Simulation summary

## ordered BaSe0.25Te0.75 [Pmmm, #47], at 6 GPa
r2SCAN results
mean atomic volume: 37 Å³/atom

## MgBa2O3 [P-3m1, #164]
rigid-ion Morse (force field) results
mean atomic volume: 16 Å³/atom

## Al4TiAg3 [P4/mmm, #123]
MACE-MPA-0 (machine-learned potential) results
mean atomic volume: 16 Å³/atom

## BaPd2Si [R-3m]
optB88-vdW results
mean atomic volume: 23 Å³/atom

## TiVSiC3 [P3m1, #156]
WC results
mean atomic volume: 12 Å³/atom

## BiZn4CsAs2 [P4/mmm, #123], +1% uniaxial strain along [001]
PBEsol results
mean atomic volume: 25 Å³/atom

## Ni2ZrP2 [I4/mmm, #139], +1% biaxial strain in the (100) plane
PBEsol results
mean atomic volume: 13 Å³/atom

## ordered Ba0.5Sr0.5AuP [P-3m1, #164]
PET-OMAD-S (machine-learned potential) results
mean atomic volume: 24 Å³/atom